{"compound": "Ge", "space_group": "Fd-3m", "system": "periodically ordered alloy containing 1 Si_Ge per 8 Ge lattice sites, neutral Ge7Si supercell, space group P-43m, uniaxial tension along [111], all other stress components relaxed", "method": "DFT (r2SCAN)", "min. Ge-Si distance at max. stress (neighbors defined at zero strain) [Å]": 2.45, "max. Ge-Si interatomic distance at max. stress (zero-strain neighbor list) [Å]": 2.81, "smallest germanium–germanium separation at maximum stress between atoms that were neighbours at zero strain [Å]": 2.49, "longest Ge–Ge bond length at peak stress (bonds as defined in the unstrained crystal) [Å]": 2.85}